First-principles data

RuNb2N3 [I4/mmm]; MACE-MPA-0 (machine-learned potential) (remark: doubtful: it relaxed to a cell whose proportions differ from the given one's by over 8%); shear modulus (Hill average) 92.22 GPa; Young's modulus (Hill average) 254.3 GPa; elastic constant C11 494.6 GPa; elastic constant C12 271.9 GPa; elastic constant C13 255.7 GPa; elastic constant C33 606.0 GPa
tetragonal LiNaSe [P4/nmm, No. 129]; LDA; shear modulus (Hill average) 20.52 GPa; Young's modulus (Hill average) 50.75 GPa; elastic constant C11 56.51 GPa; elastic constant C12 19.73 GPa; elastic constant C13 18.78 GPa
bcc Fe [Im-3m, No. 229]; EAM (force field); shear modulus (Hill average) 80.38 GPa; Young's modulus (Hill average) 207.7 GPa; elastic constant C11 227.7 GPa; elastic constant C12 135.8 GPa; elastic constant C44 116.8 GPa; Poisson's ratio (Hill average) 0.292; vs experiment: shear modulus = 82 GPa (polycrystal, electrolytic), Young's modulus = 197 GPa (refined iron), C11 = 237 GPa (α, single crystal), C12 = 141 GPa (α, bcc, single crystal, 298 K), C44 = 118 GPa (cubic, single crystal, 298 K, adiabatic), Poisson's ratio = 0.28 (α, 293 K)
cubic PdTiSi [F-43m, No. 216]; PBE; shear modulus (Hill average) 55.42 GPa; Young's modulus (Hill average) 148.3 GPa; elastic constant C11 194.9 GPa; elastic constant C12 131.1 GPa; elastic constant C44 80.19 GPa